Computed values

At the RPBE on r²SCAN geometries level, vacancy-assisted Au migration in VN in P$\bar{6}$m2 (N sublattice, paired with V_N, rich limits at the elemental references or the onset of spontaneous vacancy formation, other compounds not considered) (remark: the same calculation in r2SCAN missed its lab check; an upper bound; diffusion in real samples may be far faster) shows an E$_a$ for diffusion, equilibrium c$_v$, V-rich of 3.28 eV and an E$_a$ for diffusion, equilibrium c$_v$, N-rich of 5.22 eV.
According to RPBE on r²SCAN geometries, vacancy-assisted La migration in RhAl in Pm$\bar{3}$m (Rh sublattice, paired with V_Rh, rich limits at the elemental references or the onset of spontaneous vacancy formation, other compounds not considered) (remark: the same calculation in r2SCAN missed its lab check; may not be converged with the cell's size; an upper bound; diffusion in real samples may be far faster) has an E$_a$ for diffusion, equilibrium c$_v$, Rh-rich of 4.12 eV and an E$_a$ for diffusion, equilibrium c$_v$, Al-rich of 2.54 eV.